Calculated properties

r2SCAN meta-GGA gives LaCoC₂ in #38 a 2p orbital population per C atom (occupied states) of 3.2 and a carbon 2p band centre (filled states only, Fermi level at zero) of -4.80 eV.